First-principles data

compound, case, theory, remark, result
bare (0001) face of ruthenium, "tricarbonyl(2,3-dimethylbutadiene)ruthenium adsorbed on a full inhibitor layer of butanal (bound by butanal → C4H7O* + ½ H2; 3.8 per nm²), lateral cell area: 1.57 nm²", r²SCAN+rVV10, -, shortest H···H distance between the molecule and an inhibitor 2.06 angstrom; elevation of the precursor's Ru above the highest non-hydrogen atom of the undisturbed layer 2.2 angstrom; Bader net charge of the adsorbate -0.01 e
the gas-phase reaction HfI4 + Si(OH)(OSiH3)3 → Hf(OSi(OSiH3)3)I3 + HI, second reactant: a molecular model of a lone silanol; surface modeled: silica, ωB97X-D3(BJ), -, "Hf–I bond distance (reacting bond, first reactant) 2.64 angstrom; Mayer bond order of the reacting Hf-I bond in the first reactant 1.26; Hirshfeld atomic charge on hafnium in reactant 1 0.39 e; internuclear distance of the reacting H–O bond in the second reactant 0.96 angstrom; Mayer bond order of the reacting H-O bond in the second reactant 0.93"
bare W(110) versus amorphous Si3N4 with 4.3 NH2 and 4.3 NH per nm², "initial uptake of MoF6 after the inhibitor 3-hexyne (100 Pa; a full layer wherever it stays), precursor at 10 Pa", transition-state theory on rev-vdW-DF2//r²SCAN+rVV10 (no better than guessing on published processes), "this method missed its lab check on sticking probabilities; first steps on ideal surfaces, not a film's selectivity; one patch of a glass that a learned potential made; the limits are for a further step that takes 1 s or no time; the slab has a lower form; this approach missed its lab check on selectivity; uptake on W(110) is rough", "lower limit of log10 r_uptake(W(110)) − log10 r_uptake(Si3N4) at 250 °C -5.5; lower limit of log10 r_uptake(W(110)) − log10 r_uptake(Si3N4) at 400 °C -6.8; lower limit of log10 r_uptake(W(110)) − log10 r_uptake(Si3N4) at 550 °C -7.6; upper limit of the common logarithm of the uptake rate on W(110) divided by that on Si3N4, 250 °C 1.1; upper limit of the common logarithm of the uptake rate on W(110) divided by that on Si3N4, 400 °C 1.2; upper limit of the common logarithm of the uptake rate on W(110) divided by that on Si3N4, 550 °C 1.4"
non-crystalline InGaZnO4, "O atom (neighbours Ga at 1.87 Å (which has 5 O), Ga at 1.91 Å (4 O), In at 2.19 Å (5 O), In at 2.38 Å (6 O)), sample 3, generated by quenching, no defect introduced", r²SCAN ΔSCF, not checked against measurements; a learned potential made the glass, core-electron binding energy shift ΔCEBE of O 1s from the O mean in the defect-free film 0.64 eV
an O vacancy near the interface of HfO2 on Si(001), "2.7 Å into the amorphous HfO2 from interface 1, the upper (001) face of Si against HfO2, at a site bonded to 3 Hf", HSE06, one site in one model, "net spin moment, q = 0 0.00 μ_B; minimum Hf–Hf distance across the vacancy (q = 0) 3.28 angstrom"
dissociation of an isolated RuF2 molecule into RuF and F⁻ upon capture of a free electron, -, PBE0-D3(BJ)//ωB97X-D3(BJ), not checked against measurements, thermodynamic threshold energy at 0 K 1.93 eV
β-Si3N4(0001) with 6.0 NH2 and 6.0 NH per nm², "band of the antisymmetric Si-N stretch of NH bonded to two Si (mixed with the bend of NH bonded to two Si; one mode per cell) at the reacting site before the step N-H* + MoF6 → N-MoF5* + HF, 1.5 nm² cell", PBEsol, "not checked against measurements; less sure, as it couples to atoms that were held; rough, from few k-points", in-plane IR intensity per cell (x + y) 470 km/mol
CoCp2 adsorbed on α-cristobalite SiO2(101) with 2.4 OSiMe3 and 2.4 OH per nm², molecularly adsorbed at 0.61 per nm², RPBE-D3//r²SCAN+rVV10, "not checked against measurements; distant slab atoms move, so it may depend on the cell's size; one of several forms of this termination", "adsorption energy, negative when adsorption is favourable -0.44 eV"